| Crystal | Space group | System | experiment | Functional | Remark | Result |
|---|---|---|---|---|---|---|
| monoclinic ordered Nb0.25Ta0.75 | P2/m, #10 | - | - | PET-OMAD-S (machine-learned potential) | - | lowest optical-branch frequency at the BZ center (negative for an imaginary mode) 71.67 cm⁻¹ |
| cubic SnTiBa2O6 | Fm-3m, #225 | in the unit cell of Ba2ZrSnO6 | - | PBEsol | doubtful | lowest optical-branch frequency at the BZ center (negative for an imaginary mode) 102.8 cm⁻¹ |
| trigonal ordered Cd0.5Hg0.5Te | P3m1, #156 | - | - | PBEsol | - | lowest optical-branch frequency at the BZ center (negative for an imaginary mode) 22.24 cm⁻¹ |
| monoclinic Sn4AgAuNi4 | Pm, #6 | - | - | SevenNet-l3i5 (machine-learned potential) | - | lowest optical-branch frequency at the BZ center (negative for an imaginary mode) 35.66 cm⁻¹ |
| zincblende cadmium(II) telluride | F-43m, #216 | -2.4% isotropic strain within the (001) plane | - | bond-order (force field) | - | lowest optical-branch frequency at the BZ center (negative for an imaginary mode) 188.3 cm⁻¹ |
| tetragonal lutetium orthoniobate | P-4m2, #115 | - | - | r2SCAN | - | lowest optical-branch frequency at the BZ center (negative for an imaginary mode) -189.2 cm⁻¹ |
| wurtzite ZnS | P63mc | -3% uniaxial strain along [11-20] | unstrained ZnS (phase not stated): electronic permittivity 5.2 | PBEsol | - | lowest optical-branch frequency at the BZ center (negative for an imaginary mode) 69.77 cm⁻¹; one-third of the trace of the high-frequency dielectric tensor 6.013 |
| trigonal AlScYN3 | P3m1, #156 | - | - | PET-OMat-S (machine-learned potential) | - | lowest optical-branch frequency at the BZ center (negative for an imaginary mode) 139.1 cm⁻¹ |
| orthorhombic SnTiSe4 | Cmmm, #65 | - | - | PET-OMat-S (machine-learned potential) | - | lowest optical-branch frequency at the BZ center (negative for an imaginary mode) -57.53 cm⁻¹ |
| cubic ordered Si0.125Ge0.875 | P-43m, #215 | +2% isotropic strain within the (110) plane | - | AM05 | - | lowest optical-branch frequency at the BZ center (negative for an imaginary mode) 79.32 cm⁻¹ |
| trigonal AuPt2 | P-3m1, #164 | - | - | PBE | - | lowest optical-branch frequency at the BZ center (negative for an imaginary mode) 54.49 cm⁻¹ |
| wurtzite cuprous hydride | - | - | - | PBEsol | - | lowest optical-branch frequency at the BZ center (negative for an imaginary mode) 93.18 cm⁻¹ |